Na₂MnF₄ (No. 69) by GGA-PBEsol -> theoretical density 2.900 g/cm^3, mean nearest-neighbour distance 2.089 angstrom, lattice constant a 5.852 angstrom, unit-cell parameter b 5.856 angstrom, length of lattice vector c 11.82 angstrom, ⟨dNN⟩ (Na site, 9-fold coordination) 2.740 angstrom